When the Y_{Hf}–V_{O} pair in monoclinic hafnium oxide (P21/c) (q = 0, S = 1/2, 3-fold coordinated O site with a mean Hf–O distance of 2.08 Å, approximate C1 symmetry) is calculated with PBEsol on HSE06 geometries, the total net spin on hafnium atoms is 0.51 electrons, the total net spin on oxygen atoms is 0.33 electrons and the total net spin on yttrium atoms is 0.16 electrons.
When the point defect N_{i} in monoclinic HfZrO4 (HZO) (Pc) (spin-1/2 center of approximate C1 symmetry in the -2 charge state, polar o-phase, Hf and Zr ordered on alternate (001) planes) is calculated with hybrid DFT (HSE06) (remark: this charge is never the stable one), the total net spin on hafnium atoms is 0.05 electrons, the total net spin on nitrogen atoms is 0.65 electrons, the total net spin on oxygen atoms is 0.30 electrons and the total net spin on zirconium atoms is 0.00 electrons.